First-principles data

PBE+D3 gives Pb2SnSiO6 in R-3 a formation energy of -1.7 eV per atom.

MACE-MPA-0 (machine-learned potential) predicts that the (110) surface of CoPtNiAl3 in C2/m (14.6 Å film) has a surface energy of 1.5 J/m².

DFT (r2SCAN) predicts that V_{Lu}^× in lutetium niobate in P2/c, monoclinic (24-site supercell, all Δμ = 0 relative to the elemental phases) has a formation energy of 15.2 eV.

PBE+D3(BJ) gives WSSe in R3m, rhombohedral a formation energy of -0.8 eV per atom.

DFT (r2SCAN) gives Ir2RhCo9 in P-62m (remark: doubtful: it includes the strain energy of another functional's geometry) an energy of mixing from IrCo3 and RhCo3 in the P-6m2 structure of -4.780 meV/atom.

DFT (PBE) predicts that HfSnO4 in C2/m, monoclinic has a lattice constant a of 11.30 Å, a lattice constant b of 4.030 Å, a lattice constant c of 8.026 Å, a density of 7.037 g/cm³, a mean distance to the nearest neighbour of 2.068 Å and a β of the conventional cell of 111.1 °.

DFT (r2SCAN) predicts that LuAP in R3c, rhombohedral (remark: doubtful) has a hole mass (harmonic mean over directions) of 0.924 m_e.

hybrid DFT (HSE06) gives the (010) La2YScO6 surface in Cm, monoclinic (7.5-Å-thick slab) an ionization energy of 5.1 eV.

As measured, ZnO (P63mc) has a band gap of 3.37 eV (wurtzite). PBE+U predicts that zinc oxide has a theoretical band gap of 1.4 eV.

Stillinger-Weber (force field) gives Hg5ZnSe3Te3 in Cm, monoclinic a volume of 30 Å³ per atom.

In experiments on bulk ScN (rock-salt, Fm-3m), the smallest direct gap is 2.1 eV. hybrid DFT (HSE06) gives the (110) rocksalt scandium nitride surface in Fm-3m, cubic (16.0-Å-thick slab) a theoretical smallest direct gap of 1.458 eV.

PET-MAD-S 1.6 (machine-learned potential) gives the (010) Al2B2N3P surface in Cm, monoclinic (6.7-Å-thick slab) a surface energy of 1.1 J/m².